Computed values

* ordered TlTe0.25Se0.75 (space group C2/c): r²SCAN+rVV10 (remark: the crystal is unstable) ΔE for loss of solid elemental Se -0.09 eV per Se atom
* Sr2MnSi2O7 melilite: r2SCAN maximum altermagnetic spin splitting 0.00 eV, mean altermagnetic spin-splitting energy ⟨ΔE⟩ 0.000 eV, energy by which the lowest altermagnetic ordering is favored over its best non-AM competitor 0.0 meV per magnetic atom
* AgGeF6 (space group P-1): r²SCAN+rVV10 theoretical density 4.92 g/cm³, decomposition energy ΔEd (compound minus competing phases) -63 meV per atom, cohesive energy 3.75 eV atom⁻¹
* ZnTiF6 (space group Fm-3m): HSE06 calculated direct gap Eg^dir 6.67 eV
* Ti3Nb2Ge3 (space group P63/mcm): r2SCAN theoretical density 6.78 g/cm³, decomposition energy ΔEd (compound minus competing phases) 47 meV per atom, cohesive energy 5.46 eV atom⁻¹, DOS at the Fermi level 0.65 per eV per atom
* ordered CaSe0.25S0.75 (space group Pm-3m): r2SCAN shear modulus of elasticity 41 GPa, modulus of elasticity 100 GPa
* Ti2NbTl(001) surface (space group Cmcm): r2SCAN E_surf 1.81 J m-2
* EuNi2Ga3 (space group Cmcm): r2SCAN theoretical density 8.06 g/cm³, decomposition energy ΔEd (compound minus competing phases) -46 meV per atom, cohesive energy 3.89 eV atom⁻¹, DOS at the Fermi level 0.59 per eV per atom
* BeSiAsP (space group Cc), (110) surface: r2SCAN E_surf 1.16 J m-2
* Fe7Al3 (space group C2/m): PBEsol+DMFT at 600 K with a fixed double counting magnetic-ion contribution to the states at the poorer edge of the DMFT gap (0 if there is no gap or a wide band sets it) 0.00 %, DMFT lasting moment m averaged over the Fe sites 1.61 μ_B
* CaNi4In6 (space group P-6m2): the RPA on formation and cohesion (on r²SCAN's orbitals) E_coh (RPA) 3.24 eV atom⁻¹
* HoAl (space group Cmcm): r2SCAN E_form -0.45 eV atom⁻¹